H interstitial in 3:2:1 (In:Ga:Zn) amorphous In-Ga-Zn oxide (174-atom sample no. 2, Fermi level at the conduction band minimum, against ½H2) was studied in HISS (remark: a learned potential made the glass; not checked against measurements; includes a lasting rearrangement of the glass), where its formation energy at the most stable site (charge -1, as a hydroxyl beside two trapped electrons) equals -0.68 eV.

Within rev-vdW-DF2, the reaction CH2C* → CHC* + H* on Pt(111) (remark: not checked against measurements) is found to have a reaction energy (each species adsorbed separately) of 0.87 eV.

A Co atom occupying an In lattice site (CoIn) in bixbyite indium(III) oxide in Ia-3, cubic (in its lowest form at each charge) was studied in DD-r2SCAN (remark: the supercell may bias an open shell's anisotropy; not checked against measurements), where its slope of the formation energy with tensile biaxial strain in the (001) plane (charge 0, minimum over orientations) equals 81 meV/%, its slope of the formation energy with tensile biaxial strain in the (001) plane (charge 0, maximum over orientations) equals 97 meV/%, its slope of the formation energy with tensile strain under uniaxial stress along [110] (charge 0, minimum over orientations) equals 20 meV/% and its slope of the formation energy with tensile strain under uniaxial stress along [110] (charge 0, maximum over orientations) equals 42 meV/%.

Within optB88-vdW//rev-vdW-DF2, the OH dissociation step (OH* → H* + O*) on IrSi(011) with Si termination in the b < a < c setting (remark: the same calculation in rev-vdW-DF2 missed its lab check) is found to have an activation barrier from the adsorbed reactant of 1.46 eV.

Within harmonic transition-state theory on r2SCAN+rVV10//rev-vdW-DF2, CH3CHCHC* → CH2CHCHC* + H* on the Si-terminated Mo3Si(110) surface (remark: the same calculation in rev-vdW-DF2 missed its lab check on barriers) is found to have a log10 of the forward rate constant in s⁻¹ (200 °C) of 1.0, a log10 of the forward rate constant in s⁻¹ (300 °C) of 3.0, a log10 of the forward rate constant in s⁻¹ (400 °C) of 4.5 and a log10 of the backward rate constant in s⁻¹ (300 °C, per site at unit coverages) of 6.9.

the CH3CN + O → CH2CN + OH reaction with all species adsorbed on W(110) was studied in rev-vdW-DF2 (remark: not checked against measurements), where its reaction energy (each species adsorbed separately) equals 1.59 eV.

One Xe atom in amorphous SiOCN with 11% H (modelled as Si40O40N18C10H14) (at one cell's bottleneck, in a ring of 9 Si, 6 N and 3 O atoms, centred 1.75 Å from the nearest atom of the undisturbed glass, closest contact Xe to H 2.48 Å, at the transition state) was studied in r2SCAN+rVV10 (remark: the glass is a bond-switching model), where its Bader charge of Xe equals 0.03 e, its largest displacement of an atom of the glass equals 1.00 Å and its strain energy of the glass equals 0.94 eV.

Within HSE06 ΔSCF on r2SCAN+rVV10 geometries, a surface In atom (bonded to 4 O, and to F of the adsorbate; 4.1 Å below the adsorbate-free surface's top heavy atom) beside reacted HF (split into F (on In and Zn) and H (on O)) on bare a-InGaZnO4 surface (coverage 0.86 per nm²) (remark: its lab check passed, but had no case like this; one small patch, and a learned potential made the glass; other products may be lower) is found to have a core-level In 3d5/2 binding-energy shift (relative to the substrate's own line) of 0.41 eV.

The Cu interstitial (Cu(i)) in bromellite (beryllium oxide) was studied in DFT (r2SCAN), where its distance from the Cu atom to its nearest neighbour, O (charge +3) equals 1.87 Å, its distance from the Cu atom to its nearest neighbour, O (charge +2) equals 1.87 Å, its distance from the Cu atom to its nearest neighbour, O (charge +1) equals 1.79 Å and its distance from the Cu atom to its nearest neighbour, O (charge -1) equals 1.84 Å.

A Sb atom occupying a Si lattice site (SbSi) in α-quartz silica (net spin 0 μB at charge +1 and 1 μB at charge 0) was studied in hybrid DFT (HSE06) (remark: one vibration describes it poorly; such values missed their lab check), where its Huang Rhys factor (charge +1, from the geometry of charge 0) equals 79, its effective phonon energy (charge +1, along the +1/0 configuration coordinate) equals 22 meV, its Huang Rhys factor (charge 0, from the geometry of charge +1) equals 52, its effective phonon energy (charge 0, along the +1/0 configuration coordinate) equals 27 meV, its emission width at 0 K (electron capture at charge +1) equals 0.50 eV and its emission width at 0 K (hole capture at charge 0) equals 0.63 eV.

Within detailed balance with unit sticking on optB88-vdW//rev-vdW-DF2, SiF2* on Ir(111) (remark: the same calculation in rev-vdW-DF2 missed its lab check on binding energies) is found to have a log10 of the desorption rate constant in s⁻¹ (200 °C) of -15.2, a log10 of the desorption rate constant in s⁻¹ (300 °C) of -9.6 and a log10 of the desorption rate constant in s⁻¹ (400 °C) of -5.8.

O interstitial in 3:1:1 (In:Ga:Zn) amorphous In-Ga-Zn oxide (at a site where it rests at charge 0 as a peroxide ion, with O bonded to In at 2.16 Å, In at 2.26 Å, In at 2.42 Å, and O bonded to In at 2.23 Å, In at 2.30 Å, In at 2.35 Å) was studied in HISS (remark: a learned potential made the glass; not checked against measurements, and a related check on crystals missed; a single hole may be bound too weakly; one site in one model), where its effective correlation energy U equals -0.82 eV.

a 3-atom Ag cluster on a free monolayer of MoS2, with one top S in 16 missing (lowest form found, unreacted with the surface) was studied in DFT-PBEsol (remark: the same calculation in r2SCAN+rVV10 missed its lab check; each separated part has a vacancy of its own), where its binding energy per atom against isolated adatoms (positive if bound) equals -0.44 eV and its energy to detach one atom as an isolated adatom equals 0.06 eV.

Within rev-vdW-DF2//r2SCAN+rVV10, the reaction [C5H9O2]* + Mo(CO)6 → [C5H9O2]Mo(CO)5* + CO at a full inhibitor layer of pivalic acid (bound by tBuCOOH + NH2* → C5H9O2* + NH3; 3.4 per nm²) on amorphous Si3N4 surface with 4.3 NH2 nm⁻² and 4.3 NH nm⁻² (1.16 nm² cell) (remark: not checked against measurements; its edge-sharing tetrahedra may be unusually reactive; one patch of a glass that a learned potential made; the slab has a lower form) is found to have a reaction energy (from the separated reactants to the adsorbed products) of 1.57 eV and a reaction energy (from the separated reactants to the separated products) of 1.53 eV.

Within HSE06 on r2SCAN+rVV10 geometries, polar orthorhombic (Pca21) HfO2 with Si on 6.25% of the cation sites ((111) film at +1% biaxial strain, one quasi-random Hf30Si2O64 cell) (remark: not checked against measurements) is found to have a computed band gap (counting any defect levels) of 6.08 eV.

The reaction Si-CH3 + HCl → Si-Cl + CH4 of one molecule with one Si-CH3 bond in amorphous organosilicate dielectric (SiCOH) averaging 0.67 methyl groups per silicon atom (simulated as Si27C18O45H54) (at one 1.84 Å bond picked as typical, with the attacked Si bonded to 3 O and 1 C, and the leaving C to 3 H and 1 Si at angles of 107°, 112° and 113° to the bond) was studied in transition-state theory on r2SCAN+rVV10 (remark: not checked against measurements; the glass is a bond-switching model; no tunnelling or back reaction), where its log10 of the prefactor in s⁻¹ (including the zero-point term, 25 °C) equals 12.3, its log10 of the rate constant in s⁻¹ (once the molecule is beside the bond, 400 °C) equals 0.4, its log10 of the rate per bond in s⁻¹ (in equilibrium with the gas at 1 bar, 400 °C) equals -6.9, its log10 of the prefactor in s⁻¹ (including the zero-point term, 400 °C) equals 12.4, its log10 of the rate constant in s⁻¹ (once the molecule is beside the bond, 900 °C) equals 5.5 and its log10 of the rate per bond in s⁻¹ (in equilibrium with the gas at 1 bar, 900 °C) equals -1.4.

Within r2SCAN+rVV10, C2H6 adsorbed on the hydroxylated (0001) surface of α-Al2O3, with 15.3 bridging OH groups per nm² (coverage 0.73 per nm², intact) is found to have a net Bader charge on the adsorbate of 0.00 e and a vacuum level shift on adsorption of 0.03 eV.

the gas-phase dissociative ionization e⁻ + MeOCH2CH2OMe → CH3OCHCH2OCH3 + H⁺ + 2 e⁻ (parent molecule: 1,2-dimethoxyethane) was studied in B2GP-PLYP-D3(BJ)//ωB97X-D3(BJ) (remark: this method's mean absolute error is over its lab check's limit), where its thermochemical threshold energy at 0 K equals 17.49 eV.

N at the Σ17 (530)[001] symmetric tilt grain boundary in bcc Mo (one solute atom per 0.87 nm²) was studied in DFT (r2SCAN) (remark: this method missed its lab check), where its segregation energy from an interstitial site in bulk Mo (negative if bound) (most stable site) equals -1.95 eV.

a single Ga atom on freestanding monolayer h-BN with a single B vacancy whose 3 rim atoms are exchanged for O (at the transition state for passing through) was studied in r2SCAN+rVV10, where its distance from the sheet's mid-plane equals 0.12 Å, its Bader charge of Ga equals 0.98 e, its Hirshfeld moment of Ga equals 0.37 μB, its net spin moment equals 1 μB, its shortest Ga-O distance equals 1.92 Å and its shortest Ga-B distance equals 1.94 Å.

Within HSE06 on r2SCAN geometries, an O atom (bonded to 2 In and 2 Zn; 2.95 Å from the defect) at interstitial H (charge -1; as H on metal; nearest metals Zn at 1.7 Å, In at 1.8 Å, Zn at 3.0 Å, In at 3.2 Å and In at 3.3 Å) in amorphous In-Zn oxide (In:Zn = 2:1) (remark: such values missed their lab check; a learned potential made the glass; usually not the lowest form at this charge; the sign means little, as η is near 1) is found to have a quadrupole coupling C_Q of ¹⁷O of -1.70 MHz.

Within ωB97X-D3(BJ), the transition state of the gas-phase silylation MoF6 + Si2H6 → Mo(SiH3)F5 + SiH3F (singlet path) is found to have a Mo-F distance (breaking bond) of 1.96 Å, a Mo-F Mayer bond order (breaking bond) of 0.62, a Si-Si distance (breaking bond) of 2.51 Å, a Si-Si Mayer bond order (breaking bond) of 0.57, a Mo-Si distance (forming bond) of 2.99 Å and a Mo-Si Mayer bond order (forming bond) of 0.44.

C2H6* → C2H5* + H* on Hf/N-terminated HfN(100) was studied in RPBE//rev-vdW-DF2 (remark: the program warned about an electronic state; the reactant is unbound in this method, so this means little), where its activation barrier from the adsorbed reactant equals 1.52 eV.

Within DFT (r2SCAN), a Zn atom (bonded to 4 O; 3.82 Å from the defect) at interstitial H (charge +1; as a hydroxyl; nearest metals In at 2.6 Å, Ga at 2.6 Å, In at 2.7 Å, Ga at 2.8 Å and In at 2.8 Å) in amorphous In-Ga-Zn oxide (In:Ga:Zn = 2:1:1) (remark: not checked against measurements; a learned potential made the glass; without the cell's charged background, about 0.2 eV higher per unit of positive charge; with the core hole its sign may differ) is found to have an initial-state Zn 1s binding-energy shift (relative to its element's mean in the defect-free film) of 0.37 eV and an initial-state Zn 1s binding-energy shift (relative to the same atom without the defect) of -0.02 eV.